Calculated properties

the Σ83 (735)[11-2] symmetric tilt grain boundary in diamond-cubic Si was studied in r2SCAN (remark: from thin grains and few k-points, so it can be tenths of an eV off), where its highest occupied level relative to the bulk valence band maximum equals -0.10 eV and its lowest empty level relative to the bulk conduction band minimum equals 0.23 eV.
Within PBEsol, the rock-salt MgO Σ3 (55-7)/(-1-13)[1-10] asymmetric tilt grain boundary (remark: from thin grains and few k-points, so it can be tenths of an eV off; the two grains' band edges are offset, which narrows the gap) is found to have a highest occupied level relative to the bulk valence band maximum of 0.29 eV and a lowest empty level relative to the bulk conduction band minimum of -1.14 eV.